GFN1-xTB (tight binding) gives Ti7C2N5 (C2/m) (C2/m order with 52% unlike pairs) a volume of 9.4 Å³ per atom. r2SCAN+rVV10 predicts that 3R-indium monoselenide (remark: doubtful: it includes the strain energy of another functional's geometry) has an energy relative to the P-6m2 structure of -0.34 meV/atom. DFT-PBE predicts that HT-lithium cobalt oxide has a lowest optical phonon at the zone centre (negative if imaginary) of 222.0 cm⁻¹. HSE06@PBE gives AgZn2GaS4 (Pmn21) (on the lattice of AgCd2GaS4) a computed smallest direct gap of 2.277 eV. DFT-r2SCAN gives Sc3Y3AlN7 (#8) a volume of 12.5 Å³ per atom. DFT-PBEsol gives Au4PbSiP2As2 (Amm2) a density of 10.12 g/cm³, a mean distance to the nearest neighbour of 2.383 Å, a lattice constant a of 10.58 Å, a lattice constant b of 3.351 Å, a lattice constant c of 11.43 Å and a mean distance from the As site to its 6 nearest neighbours of 2.571 Å. DFT (LDA) predicts that ordered CdGe0.5Si0.5O3 (#146) (+2.4% uniaxial strain along [0001], other dimensions held) has a computed smallest direct gap of 1.952 eV. MEAM (force field) gives cubic diamond (carbon) (-1% biaxial strain in the (001) plane) an energy relative to the unstrained cell of 2.183 meV/atom and a mean in-plane stress, positive in tension of -6.253 GPa. DFT-PBE predicts that a two-dimensional (2D) nanosheet of InAsS4 (+4% biaxial strain in its plane) has a work function of 6.37 eV. DFT-PBEsol predicts that ordered W0.5Mo0.5 (#74) has a volume of 15.5 Å³ per atom. DFT-r2SCAN predicts that LaPb2TaO6 (C2/m) (-2.4% biaxial strain in the (001) plane) has a lattice constant a of 9.829 Å, a lattice constant b of 5.762 Å, a lattice constant c of 6.363 Å, a density of 9.021 g/cm³, a mean distance to the nearest neighbour of 2.112 Å and a shortest distance from Ta to its first shell of neighbours of 1.966 Å. DFT-PBEsol predicts that ordered Ge0.4Si0.6 (#12) (+1% biaxial strain in the (001) plane) has a mean electron effective mass of 0.26 electron masses. DFT-PBEsol gives MgAg6 (#139) (+1% uniaxial strain along [100], other dimensions held) a mean distance to the nearest neighbour of 2.863 Å, a shortest distance from Mg to its first shell of neighbours of 2.870 Å and a longest distance from Mg to its first shell of neighbours of 2.956 Å. PBE+U gives LiSbVO4 (P4322) a formation energy of -2.07 eV per atom. DFT-PBEsol predicts that Ge3Si8C (#8) (-3% uniaxial strain along [100]) has a volume of 19.5 Å³ per atom. PET-OMat-S (machine-learned potential) gives HgPbSTe (#160) a formation energy of -0.15 eV per atom. HSE06@PBE gives Mo4S4Se3Te (Pm) a computed band gap of 1.25 eV. DFT-PBEsol predicts that ordered PdTe0.5Se1.5 (#4) (+1% uniaxial strain along [001]) has a longest distance from Se to its first shell of neighbours of 2.668 Å and a mean transverse strain of -0.361 %. DFT-PBE gives Zr2TaNb2N5 (#160) (-2.25% biaxial strain in the (0001) plane, other dimensions held) a density of states within about 0.2 eV of the Fermi level of 0.394 states/eV per atom. PET-OMAD-S (machine-learned potential) gives SnReTe4 (P2/m) (remark: doubtful: it relaxed to a cell whose proportions differ from the given one's by over 8%) a volume of 27.6 Å³ per atom. DFT-PBE gives Cu2Sb-type manganese aluminum germanide (#129) a density of states within about 0.2 eV of the Fermi level of 0.498 states/eV per atom, a spin polarisation near the Fermi level of -12.61 % and a largest spin moment on one atom of 1.992 μB. As measured, it has an ordered moment of 1.7 μB (Cu2Sb type, for Mn, M(I) site). DFT-PBE gives PbSi2CGe2 (Imm2) (on the lattice of SnSi2CGe2) a density of states within about 0.2 eV of the Fermi level of 0.262 states/eV per atom. DFT-PBEsol predicts that ScInGa2O6 (R3) (+0.75% biaxial strain in the (0001) plane) has a lattice constant a of 5.225 Å, a lattice constant c of 13.91 Å, a density of 5.985 g/cm³, a mean distance to the nearest neighbour of 1.984 Å, a shortest distance from Sc to its first shell of neighbours of 2.051 Å and a longest distance from Sc to its first shell of neighbours of 2.191 Å. DFT-PBEsol gives hexagonal close-packed aluminum (+3% shear strain between [1-100] and [11-20]) (remark: without LO-TO splitting) a highest zone-center phonon frequency of 319 cm⁻¹.